Calculated properties

## ordered Sc0.8Ga0.2N (space group C2/m), (100)-plane biaxial strain: +2%, cell clamped out of plane
GGA-PBE results
computed electronic band gap: 0.4 eV

## Ga2AlP3 (space group P3m1)
GGA-PBE results
density: 3.440 g/cm³
average nearest-neighbor distance: 2.382 Å
a-axis lattice constant: 3.894 Å
unit-cell parameter c: 9.535 Å
⟨d⟩ from the P site to its 4 NNs: 2.384 Å